Computed values

Pm-3m ZrRu(100) on Fm-3m HfN(100); r2SCAN+rVV10; work of separation: 5.48 J/m²; shortest distance across: 2.12 Å; contact potential: 1.90 eV
BaMoO₃(110)/SiGe(110); r2SCAN+rVV10; shortest distance across: 1.70 Å; interface dipole: -1.41 eV
BeF₂(101̄1)/GaP(110) junction; r2SCAN+rVV10 with HSE06 band edges; valence offset (film less substrate): -6.36 eV; conduction offset (film less substrate): 2.49 eV
cubic ZnS(111)A/MgBr₂(0001); r2SCAN+rVV10; work of separation: 0.129 J/m²; shortest distance across: 3.53 Å; interface dipole: 0.0559 eV
PtSn(101̄0) contact to CaO(100); r2SCAN+rVV10 with HSE06 band edges (remark: this method failed a lab check: a barrier's change between two metals on one substrate); electron barrier: 2.23 eV; hole barrier: 3.08 eV
tetragonal InAl₃N₄ (I4̄2m, #121); r2SCAN+rVV10; volume: 11 Å³/atom
Ba₂ZrS₄(001)/Ba₂HfS₄(001) junction; r2SCAN+rVV10 with HSE06 band edges; valence offset (film less substrate): 0.102 eV; conduction offset (film less substrate): -0.159 eV
single-layer GeSe/Au(111); r2SCAN+rVV10; unrelaxed work of separation: 0.933 J/m²; spacing: 2.74 Å; work function of the contact: 5.27 eV; change of vacuum level on adding the sheet: -0.626 eV